Simulation summary

When the surface reaction Al(C2H5)I2* → AlI2* + C2H5* on η2 CuAl(001) (Al/Cu termination, b < c < a setting) is calculated with optB88-vdW//rev-vdW-DF2 (remark: the same calculation in rev-vdW-DF2 missed its lab check), the intrinsic activation energy of the surface step, from the adsorbed reactant is 0.56 eV and the transition-state energy referenced to the vapor-phase reactant is -1.86 eV.

When the reaction cyclo[CH(SiCl)CHCHCHCH]* → cyclo[CH(Si)CHCHCHCH]* + Cl* on Sc/Si-terminated ScSi(010) (axes c < a < b) is calculated with RPBE//rev-vdW-DF2, the intrinsic activation energy of the surface step, from the adsorbed reactant is 0.00 eV.

We ran optB88-vdW//rev-vdW-DF2 on the elementary step SiH2Cl2* → SiHCl2* + H* on the Si termination of tetragonal WSi2(112) at 8.0 nm⁻² Cl precoverage (1.24 nm² of surface per periodic cell) (remark: the same calculation in rev-vdW-DF2 missed its lab check on clean surfaces' barriers; the surface itself rearranges; the layer rearranges into a lower form than its reference; the layer has a lower arrangement that the search missed; counts from the reactant's rearranged layer; the top may be too high, as its layer is in a higher form than the reactant's; may include a further rebuilding of the surface) and found that its intrinsic activation energy of the surface step, from the adsorbed reactant is 2.23 eV.

When SiBr2* → SiBr* + Br* on the Mo/Si-terminated (110) surface of tetragonal MoSi2 is calculated with r²SCAN+rVV10//rev-vdW-DF2 (remark: the same calculation in rev-vdW-DF2 missed its lab check), the intrinsic activation energy of the surface step, from the adsorbed reactant is 0.38 eV and the transition-state energy referenced to the vapor-phase reactant is -2.83 eV.

When N-precovered Ir(111) (5.8 × 10¹⁴ N cm⁻²): H2* → 2 H* (1.03 nm² of surface per periodic cell) is calculated with optB88-vdW//rev-vdW-DF2 (remark: the same calculation in rev-vdW-DF2 missed its lab check on clean surfaces' barriers; a stray imaginary mode, so a lower structure may lie near; the saddle is mainly another motion than the bond's breaking), the intrinsic activation energy of the surface step, from the adsorbed reactant is 0.04 eV.

When decomposition of SiH4* to SiH3* + H* on Ru/Si-terminated RuSi(110) in the CsCl structure type, preloaded with 8.2 Cl/nm² (0.97 nm² of surface per periodic cell) is calculated with r²SCAN+rVV10//rev-vdW-DF2 (remark: the same calculation in rev-vdW-DF2 missed its lab check on clean surfaces' barriers; the surface itself rearranges; the layer has a lower arrangement that the search missed; the layer rearranges into a higher form than its reference, and a lower one may exist; the search may have missed a lower arrangement of the layer), the intrinsic activation energy of the surface step, from the adsorbed reactant is 0.39 eV.

We ran r²SCAN+rVV10//rev-vdW-DF2 on CH3CHC(ads) → CH2CHC(ads) + H(ads) on C54-TiSi2(131) (Si/Ti termination, a < b < c) (remark: the same calculation in rev-vdW-DF2 missed its lab check) and found that its intrinsic activation energy of the surface step, from the adsorbed reactant is 0.36 eV.

When the decomposition of surface-bound CH3CH2OH to surface-bound CH3CHOH and H on Rh(111) with 3.0 coadsorbed PF3 per nm² (1.01 nm² of surface per periodic cell) is calculated with optB88-vdW//rev-vdW-DF2 (remark: the same calculation in rev-vdW-DF2 missed its lab check on clean surfaces' barriers), the intrinsic activation energy of the surface step, from the adsorbed reactant is 0.74 eV, the reverse activation barrier from the separately adsorbed products is 0.81 eV and the ΔΔE_TS (covered − clean, each vs. gas phase) is -0.20 eV.

When the elementary step Mo(NH3)(PF3)3* → Mo(NH2)(PF3)3* + H* on β-Mo2N(001) (Mo/N termination) is calculated with rev-vdW-DF2 (remark: this method missed its lab check; only an estimate, as no saddle converged), the intrinsic activation energy of the surface step, from the adsorbed reactant is 0.48 eV.

We ran r²SCAN+rVV10//rev-vdW-DF2 on the reaction Ru(CH2CHCHCH2)(PhEt)* → Ru(CH2CHCHCH)(PhEt)* + H* on Ru(0001) precovered with 10.1 H per nm² (1.59 nm² cell, PhEt: ethylbenzene) (remark: the same calculation in rev-vdW-DF2 missed its lab check on clean surfaces' barriers; an adsorbate's ring lies on the surface, and has nearly left its metal; the search may have missed a lower arrangement of the layer) and found that its intrinsic activation energy of the surface step, from the adsorbed reactant is 0.66 eV.

When the reaction MoO2(acac)2* → MoO2(acac)* + acac* on Mo(110) precovered with 1.1 acac per nm² (1.75 nm² cell, acac: acetylacetonate) is calculated with r²SCAN+rVV10//rev-vdW-DF2 (remark: the same calculation in rev-vdW-DF2 missed its lab check on clean surfaces' barriers; the program warned about an electronic state; the barrier may be far too high, as the path may not begin at the reactant's lowest pose; the search may have missed a lower arrangement of the layer), the intrinsic activation energy of the surface step, from the adsorbed reactant is 0.58 eV.

We ran rev-vdW-DF2 on the reaction CH3NC(CH3)(O)O* → CH3NC(CH3)O* + O* on Cu(111) (remark: this method missed its lab check) and found that its intrinsic activation energy of the surface step, from the adsorbed reactant is 0.14 eV.

When the surface reaction HCl(a) → Cl(a) + H(a) over Si-terminated NbSi2(10-12) precovered by Cl at 5.2 per nm² (1.53 nm² of surface per periodic cell) is calculated with r²SCAN+rVV10//rev-vdW-DF2 (remark: the same calculation in rev-vdW-DF2 missed its lab check on clean surfaces' barriers), the intrinsic activation energy of the surface step, from the adsorbed reactant is 0.29 eV and the reverse activation barrier from the separately adsorbed products is 1.40 eV.

We ran optB88-vdW//rev-vdW-DF2 on the reaction SiH2Cl2* → SiH2Cl* + Cl* on Si-terminated NiSi2(111) precovered with 15.6 Ni per nm² (1.15 nm² cell) (remark: the same calculation in rev-vdW-DF2 missed its lab check on clean surfaces' barriers; an adsorbed state may be short-lived; it may split as it lands) and found that its intrinsic activation energy of the surface step, from the adsorbed reactant is 0.30 eV.

We ran RPBE//rev-vdW-DF2 on the reaction Hf(CH3)(Cp)* → Hf(CH3)* + (Cp)* on Si-terminated HfSi(210) (axes b < c < a) (remark: the saddle has no imaginary mode on a rigid slab; the barrier may be too low, as DFT didn't follow the whole path; a much lower path may exist; DFT didn't follow the whole path) and found that its intrinsic activation energy of the surface step, from the adsorbed reactant is 2.43 eV.

We ran RPBE//rev-vdW-DF2 on decomposition of surface-bound CO to atomic C and O on the aluminum-terminated (100) facet of NiAl and found that its intrinsic activation energy of the surface step, from the adsorbed reactant is 0.46 eV and its transition-state energy referenced to the vapor-phase reactant is -0.64 eV.

We ran optB88-vdW//rev-vdW-DF2 on *SiIN(C(CH3)(NCH3))(CH3) → *SiN(C(CH3)(NCH3))(CH3) + *I on CoSi2(110) (Co/Si-term.) (remark: the same calculation in rev-vdW-DF2 missed its lab check; the barrier may be too low, as DFT didn't follow the whole path) and found that its intrinsic activation energy of the surface step, from the adsorbed reactant is 0.36 eV.

We ran RPBE//rev-vdW-DF2 on HfNF2* dissociation to HfNF* + F* on the HfN(100) surface exposing both Hf and N and found that its intrinsic activation energy of the surface step, from the adsorbed reactant is 1.12 eV.

When the reaction PtO(MeCp)* → PtO* + (MeCp)* on Pt(111) is calculated with r²SCAN+rVV10//rev-vdW-DF2 (remark: the same calculation in rev-vdW-DF2 missed its lab check; an adsorbate's ring lies on the surface, and has nearly left its metal; may include the slab's own magnetism; the barrier may be far too high, as the path may not begin at the reactant's lowest pose), the intrinsic activation energy of the surface step, from the adsorbed reactant is 0.78 eV.

We ran rev-vdW-DF2 on the reaction Al(Me-amd)(CH3)* → Al(CH3)* + Me-amd* on Co(0001) (Me-amd: N,N'-dimethylacetamidinate) (remark: this method missed its lab check) and found that its intrinsic activation energy of the surface step, from the adsorbed reactant is 0.33 eV.

We ran optB88-vdW//rev-vdW-DF2 on the reaction W(C6H6)2* → W(cyclo[CCHCHCHCHCH])(C6H6)* + H* on W(110) (remark: the same calculation in rev-vdW-DF2 missed its lab check) and found that its intrinsic activation energy of the surface step, from the adsorbed reactant is 0.68 eV and its transition-state energy referenced to the vapor-phase reactant is -1.00 eV.

When SiH3CH3* dissociating to SiH2CH3* + H* on Ni/Si-terminated NiSi(111) at 1.9 acac/nm² (1.54 nm² cell, acac: acetylacetonate) is calculated with optB88-vdW//rev-vdW-DF2 (remark: the same calculation in rev-vdW-DF2 missed its lab check on clean surfaces' barriers), the intrinsic activation energy of the surface step, from the adsorbed reactant is 0.32 eV, the reverse activation barrier from the separately adsorbed products is 1.19 eV and the transition-state energy referenced to the vapor-phase reactant is -0.19 eV.

When the reaction AlH2F* → AlHF* + H* on Al-terminated D023-ZrAl3(110) is calculated with RPBE//rev-vdW-DF2, the intrinsic activation energy of the surface step, from the adsorbed reactant is 0.27 eV and the transition-state energy referenced to the vapor-phase reactant is -1.34 eV.

When the reaction AlH(CH3)2* → Al(CH3)2* + H* on Al-terminated Al3Ti(110) precovered with 6.4 I per nm² (1.4 nm² cell) is calculated with r²SCAN+rVV10//rev-vdW-DF2 (remark: the same calculation in rev-vdW-DF2 missed its lab check on clean surfaces' barriers; the surface itself rearranges; the layer rearranges into a lower form than its reference; an adsorbed state may be short-lived; the layer has a lower arrangement that the search missed; the barrier may be far too high, as the path may not begin at the reactant's lowest pose; counts from the reactant's rearranged layer; the top may be too high, as its layer is in a higher form than the reactant's), the intrinsic activation energy of the surface step, from the adsorbed reactant is 0.23 eV.

We ran optB88-vdW//rev-vdW-DF2 on the reaction AlHF* → AlF* + H* on Al-terminated Ni2Al3(10-11) (remark: the same calculation in rev-vdW-DF2 missed its lab check) and found that its intrinsic activation energy of the surface step, from the adsorbed reactant is 0.38 eV.

When the reaction Rh(CH2CHCH2)(CO)2* → Rh(CH2CHCH)(CO)2* + H* on Al/Rh-terminated RhAl(110) precovered with 2.0 CH3CH(CH2)CH3 per nm² (1.01 nm² cell) is calculated with optB88-vdW//rev-vdW-DF2 (remark: the same calculation in rev-vdW-DF2 missed its lab check on clean surfaces' barriers; the layer rearranges into a higher form than its reference, and a lower one may exist; the barrier may be too high, as the path starts above the reactants' lowest state), the intrinsic activation energy of the surface step, from the adsorbed reactant is 1.08 eV.

We ran rev-vdW-DF2 on breakdown of Al(CH3)3 already adsorbed on Al/Ru-terminated RuAl(110) into Al(CH3)2* and CH3* (remark: this method missed its lab check; further bonds break past the saddle) and found that its intrinsic activation energy of the surface step, from the adsorbed reactant is 0.09 eV and its transition-state energy referenced to the vapor-phase reactant is -1.76 eV.

When the reaction SiH3CH3* → SiH2CH3* + H* on Co/Si-terminated CoSi(100) precovered with 1.9 (Cp) per nm² (1.56 nm² cell) is calculated with optB88-vdW//rev-vdW-DF2 (remark: the same calculation in rev-vdW-DF2 missed its lab check on clean surfaces' barriers; it may split as it lands), the intrinsic activation energy of the surface step, from the adsorbed reactant is 0.21 eV.